Simulation summary

Q: What does HSE06 on r²SCAN geometries give for a Zn atom (bonded to 4 O; 2.45 Å from the defect) at interstitial H (charge +1; as a hydroxyl; nearest metals Zn at 2.4 Å, Zn at 2.4 Å, Zn at 2.5 Å, Zn at 2.5 Å and Zn at 2.7 Å) in amorphous GaZnO_x (Ga/Zn = 1/5) (remark: such values missed their lab check; a learned potential made the glass)?
A: The ⁶⁷Zn quadrupolar coupling constant C_Q is -19.6 MHz.

Q: What does LAK on r²SCAN geometries give for a Zn atom (bonded to 5 O; 3.94 Å from the defect) at an O vacancy holding two H (charge +2; as one H on metal and a hydroxyl; the missing O was bonded to 4 Zn; nearest metals Zn at 1.9 Å, Zn at 2.0 Å, Zn at 2.2 Å, Zn at 2.4 Å and Zn at 2.7 Å) in amorphous InZnO_x (In/Zn = 1/5) (remark: such values missed their lab check; a learned potential made the glass)?
A: The ⁶⁷Zn quadrupolar coupling constant C_Q is 10.6 MHz.

Q: What does HSE06 on r²SCAN geometries give for a Zn atom (bonded to 4 O; 2.89 Å from the defect) at an O vacancy with one H 3.8 Å away (charge -1; as H on metal; the missing O was bonded to 2 Ga and 1 Zn; the metals nearest to the vacant site are Zn at 1.7 Å, Ga at 1.8 Å, Zn at 2.1 Å, Zn at 2.4 Å and Zn at 2.8 Å) in amorphous Ga-Zn oxide (Ga:Zn = 1:2) (remark: such values missed their lab check; a learned potential made the glass; metals trap two of the electrons, and in HSE06 such forms are almost never as stable as charge +1)?
A: The ⁶⁷Zn quadrupolar coupling constant C_Q is 25.1 MHz.